compound  symmetry  case  functional  remark  isotropic component of the ¹⁷⁷Hf hyperfine tensor [MHz]  ¹⁷⁷Hf dipolar HFC A_dip (A∥ = A_iso + 2A_dip) [MHz]
monoclinic hafnia  -  Sr_Hf-W_Hf pair, charge +1, spin 1/2, about C1 symmetry, nucleus: Hf with 7 O at 1.97 to 2.56 Å, 2.08 Å from the atom with the most spin  DD-PBE0 on HSE06 geometries  this charge is never the stable one; the isotropic part lacks core polarization  -24.8  -0.88
zircon-type hafnium silicate  -  F_O-Vac_Hf pair, charge 0, spin 1/2, about C1 symmetry, nucleus: Hf with 8 O at 1.97 to 2.39 Å, 2.39 Å from the atom with the most spin  DD-PBE0 on HSE06 geometries  this charge is never the stable one; the isotropic part lacks core polarization  -10.8  -0.44
HfZrO4  Pc  C on O's site next to F on O's site, polar orthorhombic phase, Hf and Zr in alternate (001) planes, charge -2, spin 1/2, on the O site with 1 Hf and 2 Zr at a mean 2.11 Å and the O site with 2 Hf and 2 Zr at a mean 2.19 Å, about C1 symmetry, nucleus: Hf with 7 O at 2.05 to 2.26 Å, 3.23 Å from the atom with the most spin  r2SCAN on HSE06 geometries  hardly checked against measurements for such a metal; the isotropic part lacks core polarization  -13.2  2.60
wurtzite AlN  P63mc  Hf on Al's site next to Zn on Al's site, charge -1, spin 1/2, about Cs symmetry, nucleus: Hf with 5 N at 2.04 to 2.90 Å, part of the defect and with the most spin  DD-PBE0 on HSE06 geometries  hardly checked against measurements for such a metal; the orbital term is left out, and may be large; the isotropic part lacks core polarization  92.2  23.9
beta-Si3N4  P63/m  Hf on Si's site next to Si on N's site, charge 0, spin 1/2, on the N site with 3 Si at a mean 1.74 Å, about C1 symmetry, nucleus: Hf with 4 N at 2.02 to 2.83 Å, part of the defect, 2.68 Å from the atom with the most spin  r2SCAN on HSE06 geometries  the isotropic part lacks core polarization  12.4  11.9
hexagonal lanthana  P-3m1  Hf_La-Vac_O pair, charge -2, spin 3/2, on the O site with 4 La at a mean 2.39 Å, about C3v symmetry, nucleus: Hf with 3 O at 2.02 Å, part of the defect, 3.41 Å from the atom with the most spin  DD-PBE0 on HSE06 geometries  hardly checked against measurements for such a metal; the ground state is unsure; the isotropic part lacks core polarization  -83.6  1.47
α-aluminum oxide  -  C_Al-Hf_Al pair, charge +1, spin 1/2, about C3 symmetry, nucleus: Hf with 6 O at 1.99 to 2.08 Å, part of the defect, 3.09 Å from the atom with the most spin  DD-PBE0 on HSE06 geometries  this charge is never the stable one; the isotropic part lacks core polarization  -5.79  0.10